{"compound": "α-cristobalite SiO₂(101) with a single-silanol surface concentration of 4.9 × 10¹⁴ cm⁻²", "system": "reaction O-AlMeCl* + H → O-AlCl* + CH4 (ligand's removal by a hydrogen atom; following O-H* + AlMe2Cl → O-AlMeCl* + CH4; the grafted Al is bonded to one O and one OH of the surface), calculated in a cell of 1.63 square nanometers", "method": "r²SCAN+rVV10", "TS bond length of the new H-C bond [Å]": 1.50, "TS bond length of the scissile Al-C bond [Å]": 2.18, "saddle-point imaginary-mode frequency (lower bound) [cm⁻¹]": 1190}
{"compound": "amorphous Al₂O₃ with 7.2 OH/nm²", "system": "reaction O-H* + ZnEt2 → O-ZnEt* + C2H6 (first ligand exchange), cell cross-section 1.11 nm² parallel to the surface", "method": "r²SCAN+rVV10", "remark": "one patch of a glass that a learned potential made", "d(H–C) at the TS (bond formed) [Å]": 1.50, "d(Zn–O) at the TS (bond formed) [Å]": 2.69, "TS bond length of the O–H bond that is cleaved [Å]": 1.21, "TS bond length of the Zn–C bond that is cleaved [Å]": 2.08, "lower bound on the imaginary mode frequency at the first-order saddle point [cm⁻¹]": 1017}
{"compound": "hydroxylated rutile SnO₂(110) with 4.7 terminal and 4.7 bridging OH groups per nm²", "system": "reaction O-H* + O-SnMe3* → (O)2SnMe2* + CH4 (later ligand exchange; following O-H* + SnMe4 → O-SnMe3* + CH4; the grafted Sn is bonded to one O of the surface), cell cross-section 1.29 nm² parallel to the surface", "method": "r²SCAN+rVV10", "remark": "sensitive to the slab's thickness", "d(H–C) at the TS (bond formed) [Å]": 1.46, "d(Sn–O) at the TS (bond formed) [Å]": 2.08, "TS bond length of the O–H bond that is cleaved [Å]": 1.17, "TS bond length of the Sn–C bond that is cleaved [Å]": 2.47, "lower bound on the imaginary mode frequency at the first-order saddle point [cm⁻¹]": 1231}
{"compound": "β-Si₃N₄(0001) terminated with 6.0 NH₂ and 6.0 NH groups per nm²", "system": "reaction N-AlMeCl* + N2H4 → N-AlCl(NHNH2)* + CH4 (co-reactant's ligand exchange; following N-H* + AlMe2Cl → N-AlMeCl* + CH4; the grafted Al is bonded to one N and two NH2 of the surface), calculated in a cell of 1.50 square nanometers", "method": "r²SCAN+rVV10", "TS bond length of the new H-C bond [Å]": 1.43, "TS bond length of the new Al-N bond [Å]": 1.99, "TS bond length of the scissile N-H bond [Å]": 1.29, "TS bond length of the scissile Al-C bond [Å]": 2.44, "saddle-point imaginary-mode frequency (lower bound) [cm⁻¹]": 1221}